The (01-1) surface of Sm(NH2SO3)3·2H2O [P-1] (ending in O (out of HO) over H, H (out of HO) and O) was studied in r²SCAN+rVV10, where its surface energy equals 0.39 J/m².